crystal  space group  case  method  remark  result
InGaZnO$_4$ (amorphous, quench rate = 3 K/ps)  -  Zn atom (with a share of the trapped electrons; neighbours O at 2.06 and 2.08 Å; nearest metal Zn at 2.53 Å; 1.34 Å from the defect) at an O vacancy with one H 3.4 Å away (charge -1; as H on metal; the missing O was bonded to 2 Ga and 2 Zn; the metals nearest to the vacant site are Zn at 1.3 Å, Zn at 1.6 Å, Ga at 2.3 Å, In at 2.8 Å and Ga at 3.2 Å)  r²SCAN  not checked against measurements; a learned potential made the glass; it may ionize in a larger cell; metals trap two of the electrons, and in HSE06 such forms are almost never as stable as charge +1; without the cell's charged background, about 0.2 eV higher per unit of positive charge; with the core hole its sign may differ  initial-state ΔBE(Zn 1s) vs. the Zn mean in the defect-free film 0.76 eV; initial-state Zn 1s core-level binding energy shift relative to the same atom in the defect-free structure 0.48 eV
O vacancy near the Al$_2$O$_3$/In-terminated InP(001) interface  -  0.1 Å into the amorphous Al2O3 from interface 1, the upper cation-terminated (001) face of InP against Al2O3, total charge 0, reaction: the O vacancy + H2 → 2 H on its cations  r²SCAN+rVV10  one path at one site in one model; the products have a lower arrangement; not checked against measurements  final-state energy relative to the isolated neutral site and gas-phase H$_2$ 0.53 eV
Si–Ge oxidation by H$_2$O$_2$(aq) in SiGe modeled as the Si(OH)$_3$-Ge(GeH$_3$)$_3$ cluster  -  stepwise oxidative pathway, 1 M etchant, 3 added explicit waters  B3LYP-D4/C-PCM  this method missed its lab check; ωB97M-V's barriers for Ge and SiGe are far above those from measured etch rates  free energy rise between the two structures that determine the ωB97M-V barrier (25 °C) 81.2 kJ/mol
SiH$_3$CH$_3$* → SiH$_2$CH$_3$* + H* on the Si-terminated tetragonal MoSi$_2$(112) surface with 6.5 CH$_3$/nm² preadsorbed  -  simulation cell of 1.24 nm² in the surface plane  harmonic transition-state theory on RPBE//rev-vdW-DF2  the surface itself rearranges; the layer rearranges into a lower form than its reference; the layer has a lower arrangement that the search missed; the barrier may be far too high, as the path may not begin at the reactant's lowest pose; counts from the reactant's rearranged layer; the top may be too high, as its layer is in a higher form than the reactant's; may include a further rebuilding of the surface; the barrier may be far too high, as the top wasn't joined to the reactant; no saddle, as the path falls straight to the products; the reactant is unbound in this method, so this means little  log10(k$_f$/s⁻¹) at 200 °C -6.1; log10(k$_f$/s⁻¹) at 300 °C -3.2; log10(k$_f$/s⁻¹) at 400 °C -1.2
zinc-blende silicon carbide  -  substitutional Cd impurity at the C site (Cd$_\text{C}$), in the q = +4 charge state  PBEsol (partly with r²SCAN force constants) + T-matrix  not checked against measurements; the defect's scattering is probably a little low; a charged defect's resonance can depend on the cell's size; from a small supercell, whose images affect the defect strongly  lowest resonant phonon-scattering frequency, sharp or broad, from the scattering phase shifts 1.6 THz
Al(N(CH$_3$)$_2$)* dissociating to Al* + N(CH$_3$)$_2$* on RuAl(110) terminated by both Al and Ru  -  -  rev-vdW-DF2  this method missed its lab check  forward activation barrier from the adsorbed reactant 0.77 eV
fluorine-passivated Si(100)-2×1 surface with a single F on every dimer atom  -  C atom (in C2H6N; bonded to 3 H and N; one of 2 alike) of reacted Ti(NMe2)4 (split into C6H18FN3Ti (with F from the slab, with no bond to the surface) and C2H6N (on Si)), adsorption density 0.85 nm⁻²  r²SCAN ΔSCF on r²SCAN+rVV10 geometries  its lab check passed, but had no case like this; other products may be lower  C 1s core-level binding energy (CLBE, from the surface's pre-adsorption vacuum level, aligned to one measured peak) 291.19 eV
Ruddlesden-Popper-type Ca$_4$Zr$_3$O$_{10}$  -  (001) film at +2% biaxial strain, space group Pc, the ideal Ruddlesden-Popper cell's axes a ≤ b  PBEsol  not checked against measurements; the Ruddlesden-Popper cell can't hold tilts that may lower it; the cell is polar, so this may be a frozen ferroelectric's response  ionic polarisation using formal charges 23.1 μC/cm²
elementary step Si$_3$H$_8$* ⟶ SiH$_3$SiH$_2$* + SiH$_3$* on CoSi$_2$(111) (Si termination) precovered with 6.3 CH$_2$CHCH$_2$/nm²  -  simulation cell of 1.12 nm² in the surface plane  harmonic transition-state theory on optB88-vdW//rev-vdW-DF2  the same calculation in rev-vdW-DF2 missed its lab check on clean surfaces' barriers; the surface itself rearranges; the layer rearranges into a higher form than its reference, and a lower one may exist; the search may have missed a lower arrangement of the layer; no saddle, and the path may rise further  log10 of the reverse reaction rate per site in s⁻¹ at unit coverages and 300 °C 4.3
C  Fd-3m  Pt on C's site, net spin 0 μB at charge 0 and 1 μB at charge -1, in a metastable form at charge -1  r²SCAN  the spin is unsure; from an extrapolated curve; such barriers missed their lab check, and real ones can be far lower  classical barrier to electron trapping by the defect in charge state 0, from configuration-coordinate curves 1.35 eV
bare GaAs(110)  -  etch step *Ga + *AsH2 + HBr(g) → *Ga-Br + AsH3(g) (HBr turning AsH2 into AsH3; once the site has reacted with 2 HBr), 1.35 nm² cell  HSE06-D3(BJ)//r²SCAN+rVV10  its k-points omit Γ, so the gap may be too wide  calculated electronic band gap of the thin slab prior to the step, with surface states included 2.07 eV; highest occupied level of the slab relative to the vacuum level before reaction -6.02 eV; E$_{LUMO}$ − E$_{vac}$ of the slab before reaction -3.95 eV; calculated electronic gap of the thin slab model at the TS geometry, counting surface states 2.08 eV; calculated HOMO–LUMO gap of the thin slab after the step (including surface states, any gaseous product removed) 1.98 eV; E$_{HOMO}$ of the reacted slab (E$_{vac}$ = 0, any gas product removed) -6.28 eV
thermal ALD of TiSi2 on Si/Ti-terminated C54-TiSi2(131) (axes a < b < c) from Ti(N(CH3)2)2Cl2, then SiHCl3, then H2  -  doses: 10 Pa for 2 s then 100 Pa for 10 s then 100 Pa for 10 s, with 5 s purges  a mean-field microkinetic model on r²SCAN+rVV10//rev-vdW-DF2 (worse than guessing on published processes)  this model missed its lab check; growth from the precursor alone may be false; the model has no sink for the precursor's carbon, so any that stays limits growth; some by-products' volatility is assumed; saturation is unsure, as dense layers rebuild the surface; no growth of TiSi2, with solid TiN favoured; that may be false, as this functional puts deposition too far uphill  net number of Si atoms deposited per unit area per cycle at 100 °C 0.00 atoms/nm²; net number of Ti atoms deposited per unit area per cycle at 100 °C 0.00 atoms/nm²
O interstitial near the amorphous HfO$_2$/amorphous In$_2$O$_3$ interface  -  interface 2, 2.9 Å into a-In$_2$O$_3$, charge +1: bonded to 1 Hf + 2 In, charge -2: bonded to 4 In  HSE06  one site in one model; shallow levels aren't counted; a stable charge may be missing; the defect moves or rebonds away from this site; a charge may be bound only by the small cell  q(E$_F$ = E$_{VBM}$), a-In$_2$O$_3$ 1 e; defect charge state with the Fermi level at the conduction band edge of amorphous In$_2$O$_3$ 0.00 e
amorphous indium gallium zinc oxide with an atomic ratio of In:Ga:Zn = 2:1:3  -  O atom (bonded to 2 In and 1 Zn; 1.63 Å from the defect) at interstitial H (charge -1; as a hydroxyl; nearest metals Ga at 2.3 Å, In at 2.7 Å, Zn at 2.7 Å, In at 2.9 Å and In at 3.0 Å)  HSE06 on r²SCAN geometries  such values missed their lab check; a learned potential made the glass; the structure isn't a minimum in HSE06; it may ionize in a larger cell; metals trap two of the electrons, and in HSE06 such forms are almost never as stable as charge +1  ¹⁷O quadrupole coupling constant (C_Q) 3.51 MHz
hexagonal La2O3  P-3m1  Cu on La's site, charge +1, spin 1/2, about C1 symmetry, nucleus: O with 5 La at 2.68 to 2.81 Å and 2 O at 2.92 to 2.98 Å, with the most spin  DD-PBE0 on HSE06 geometries  a lower, rearranged state exists  Fermi contact hyperfine coupling a$_{iso}$ of ¹⁷O -38.6 MHz; anisotropic ¹⁷O hyperfine coupling constant b (A∥ = a + 2b) -127 MHz; quadrupolar coupling constant χ of oxygen-17 -15.9 MHz; N↑ − N↓ in the atom's Voronoi cell 0.887 electrons
SiH$_3$Cl* → SiH$_3$* + Cl* on Si-terminated NbSi$_2$(10$\bar{1}$2) with 9.1 Cl nm⁻² preadsorbed  -  simulation cell of 1.53 nm² in the surface plane  harmonic transition-state theory on r²SCAN+rVV10//rev-vdW-DF2  the same calculation in rev-vdW-DF2 missed its lab check on clean surfaces' barriers; the surface itself rearranges; the layer rearranges into a lower form than its reference; an adsorbed state may be short-lived; the layer has a lower arrangement that the search missed; the barrier may be too high, as the path starts above the reactants' lowest state; counts from the reactant's rearranged layer; the top may be too high, as its layer is in a higher form than the reactant's; the search may have missed a lower arrangement of the layer; may include a further rebuilding of the surface  log10(k$_f$/s⁻¹) at 200 °C -20.1; log10(k$_f$/s⁻¹) at 300 °C -14.7; log10(k$_f$/s⁻¹) at 400 °C -11.0
monoclinic HfO2  P21/c  In on Hf's site next to N on O's site, charge -1, spin 1/2, on the O site with 3 Hf at a mean 2.08 Å, about C1 symmetry  HSE06  this charge is never the stable one  net unpaired spin on all hafnium atoms combined 0.00 electrons; net unpaired spin on all indium atoms combined 0.00 electrons; net unpaired spin on all nitrogen atoms combined 0.88 electrons; net unpaired spin on all oxygen atoms combined 0.12 electrons
gaseous CuC5F3H9O5P, the monomer of Cu4(C3H9O3P)4(O2CCF3)4 (C3H9O3P has SMILES COP(OC)OC)  -  from the P$\bar{1}$ structure with 2 formula units per primitive unit cell, ordered representation of a disordered crystal  rev-vdW-DF2  -  lowest harmonic vibrational frequency 12 cm^-1
amorphous In-Zn-O with In:Zn = 1:5  -  In atom (bonded to 6 O; to 5 O without the defect; 3.50 Å from the defect) at interstitial H (charge -1; as a hydroxyl; nearest metals Zn at 2.4 Å, Zn at 2.6 Å, Zn at 2.7 Å, Zn at 2.9 Å and Zn at 3.0 Å)  r²SCAN  such values missed their lab check, which had only other elements; a learned potential made the glass; it may ionize in a larger cell; metals trap two of the electrons, and in HSE06 such forms are almost never as stable as charge +1; the sign means little, as η is near 1  ¹¹⁵In NMR quadrupolar coupling parameter C_Q 200 MHz; asymmetry parameter of the nuclear quadrupole interaction 0.91
SiH2Cl2 adsorbed on Si-terminated PtSi(011) (axes b < a < c) precovered with 4.4 PF3 per nm²  -  simulation cell of 1.58 nm² in the surface plane  optB88-vdW//rev-vdW-DF2  the same calculation in rev-vdW-DF2 missed its lab check on clean surfaces; the layer has a lower arrangement that the search missed; the search may have missed a lower arrangement of the layer  surface binding energy of the adsorbate, E$_b$ (negative if bound) -0.37 eV; change in adsorption energy relative to the clean surface (positive = weaker binding) 0.09 eV
amorphous indium gallium zinc oxide with an atomic ratio of In:Ga:Zn = 1:2:1  -  O atom (bonded to 2 In, 1 Ga and 1 Zn; 2.65 Å from the defect) at an O vacancy (charge 0; the missing O was bonded to 1 In and 2 Ga; nearest metals Ga at 1.5 Å, Ga at 1.6 Å, In at 2.3 Å, Zn at 2.9 Å and Zn at 2.9 Å)  LAK on r²SCAN geometries  such values missed their lab check; a learned potential made the glass  ¹⁷O quadrupole coupling constant (C_Q) -2.91 MHz
reaction WH2Cp2(g) + 10 HCOOH(g) → W(s) + 20 CO(g) + 16 H2(g)  -  -  ωB97M(2) with measured sublimation enthalpies  the same calculation in ωB97M-V missed its lab check  reaction enthalpy at 298 K 14.37 eV
TaC (tantalum monocarbide)  Fm$\bar{3}$m  freestanding [110]-oriented nanowire, 0.42 nm in diameter,, 4 atoms/cell, cell formula Ta$_2$C$_2$  r²SCAN  -  N$_{broken}$/N$_{bulk}$ for bonds no longer than 2.68 Å in the ideal cut 50 %; share of atoms with fewer nearest neighbours than in the bulk (ideal cut) 100 %
transfer of one nitrogen atom from HCN* to the surface, leaving CH*, on Al/Co-terminated CoAl(110) at an initial coverage of 14.3 Al* per nm²  -  simulation cell of 0.91 nm² in the surface plane  optB88-vdW//rev-vdW-DF2  not checked against measurements; the surface itself rearranges  energy change of the surface reaction, each species adsorbed on its own -1.79 eV
Ge(100)-p(2×2) (clean, buckled dimers)  -  band of the symmetric C-H stretch of CH2 bonded to C and N (the higher in wavenumber of 2 such; 2 modes per cell) at the reacting site after the step Hf(NEtMe)4 → Hf(NEtMe)3* + NEtMe*, lateral cell size 1.3 nm²  r²SCAN+rVV10  not checked against measurements; the product may have lower forms  IR band intensity per simulation cell (electric field along the surface normal) 11 km/mol
W in fcc Rh (at the Σ7 (321)[$\bar{1}$11] STGB)  -  substitutional at Rh site, 3.7 solute atoms/nm²  r²SCAN + Landauer transport  this method missed its lab check on pure metals' clean boundaries; the solute hardly binds there; the solute's site lies off the boundary plane; may not be converged  solute-induced increase in specific grain boundary resistance 0.172 fΩ m²; Sharvin-corrected specific resistance 0.676 fΩ m²; mean probability of electron backscattering at the interface 61.0 %; specific Landauer conductance (per unit area) 0.9025 ×10¹⁵ S/m²
AlN (aluminum nitride)  -  S–O defect pair (S$_\text{N}$–O$_\text{N}$), charge +1, spin 1/2, about C1 symmetry, nucleus: Al with 4 N at 1.87 to 1.89 Å, 5.01 Å from the atom with the most spin  HSE06  this charge is never the stable one; the isotropic part lacks core polarization  smallest-magnitude principal component of A(²⁷Al) 30.1 MHz; aluminum-27 A-tensor principal value ranked second by magnitude 30.2 MHz; ²⁷Al principal hyperfine constant A$_{ii}$ (largest in magnitude) 35.5 MHz
Co (cobalt)  P6$_3$/mmc  suspended (11$\bar{2}$0)-oriented film, 1.1 nm in thickness,, 9 atomic layers thick, [0001] transport direction, T = 300 K  r²SCAN on rescaled PBEsol geometries  not checked against measurements; a lower magnetic state may have been missed  ballistic electrical conductance per unit transverse length 14.4 G₀/nm; specific ballistic conductance G$_b$/A 1.00 ×10¹⁵ S/m²; ballistic conductance per unit area normalised by its bulk value 0.735; conductivity ratio σ/σ$_{bulk}$ assuming equal, constant relaxation times 0.773; majority-spin ballistic conductance fraction G$_{maj}$/(G$_{maj}$ + G$_{min}$) 47 %
alpha-cristobalite SiO$_2$ (101) surface carrying 4.9 × 10¹⁴ single silanols/cm²  -  band of the Si-O stretch of OH bonded to Hf and Si (one mode per cell) at the reacting site after the step O-Hf(OMe)3* → O-HfH(OMe)2* + H2C=O (earlier: Hf(OMe)4 monomer binds at O-H and loses OMe as MeOH), lateral cell size 1.6 nm²  r²SCAN+rVV10  not checked against measurements; the product may have lower forms  IR band intensity per simulation cell (electric field along the surface normal) 63 km/mol
H-covered Si(001)-2×1, strained by −1.5% in its plane  -  neutral Bi atom on Si's site, 2.29 nm² cell  rev-vdW-DF2//r²SCAN+rVV10  r2SCAN+rVV10 missed its lab check  energy of segregation from the ninth to the first atomic layer, with the H of that site evolved as ½ H$_2$ gas, negative when favourable -1.80 eV
Mg substituting for Ir at the Σ3 (111)[1-10] symmetric tilt grain boundary in CsCl-type IrAl  -  one solute atom per 0.62 nm²  RPBE  not checked against measurements; the fracture surfaces are metastable  Rice-Wang change in cleavage work per impurity atom (negative when embrittling), impurity at its minimum-energy site on either cleaved surface -1.68 eV
VN  P-6m2  dissolved Os, rich limits set by the pure elements or spontaneous vacancies, ignoring other compounds  r²SCAN  this method missed its lab check; this route is in doubt  equilibrium activation energy Q for diffusion via N vacancies in the V-rich limit, measured from its lowest-energy site 7.65 eV; equilibrium E$_a$ for N-vacancy-assisted diffusion from the ground-state site, N-rich 15.78 eV